DFT results

According to SCAN, ZnPdAu₆ in I4/mmm (remark: doubtful) has a density of states within about 0.2 eV of the Fermi energy of 0.311 states/eV per atom.